When Zn2SSe (P-4m2) is calculated with PBEsol, the ΔE relative to P3m1 is -5.80 meV per atom.
When SnSi2N4 (Imma) is calculated with GFN1-xTB (tight binding), the minimum optical phonon frequency ω_min at the Γ point (imaginary modes negative) is 140.7 cm^-1.
We ran r2SCAN on CHfN2W2 (P3m1, No. 156) and found that its average volume per atom is 10.8 A^3/atom.
When As2GaK2Na (Ibam, No. 72) (-2% biaxial strain in the (001) plane) is calculated with PBEsol, the longest Na bond length in the first coordination shell is 3.382 Å and the εzz (z normal to the (001) plane) is 1.075 %.
We ran PBE0@PBE on ordered Ga0.5Al0.5P0.875As0.125 (P3m1, No. 156) (+1% uniaxial strain along [0001], other dimensions held) and found that its calculated Eg^dir is 2.768 eV.
When AlBNSb (R3m, No. 160) is calculated with PET-OMat-S (machine-learned potential), the enthalpy of formation is -0.20 eV per atom.
We ran RPBE+D3+SOC on a two-dimensional crystal of BeCSeSi (remark: doubtful) and found that its ionization potential is 4.94 eV.
We ran PBE on diamond (carbon) (+0.5% biaxial strain in the (111) plane) and found that its calculated energy band gap is 4.09 eV. In the lab, unstrained C (diamond, Fd-3m) shows a band gap of 5.5 eV (300 K).